DFT results

amorphous InGaO_x (In/Ga = 1/5), O atom (bonded to 1 In and 2 Ga; 3.71 Å from the defect) at interstitial H (charge +1; as a hydroxyl; nearest metals Ga at 2.4 Å, Ga at 2.5 Å, Ga at 2.6 Å, In at 2.8 Å and Ga at 2.8 Å) by HSE06 on r2SCAN geometries (remark: such values missed their lab check; a learned potential made the glass) → electric quadrupole coupling constant C_Q of the O-17 nucleus 4.78 MHz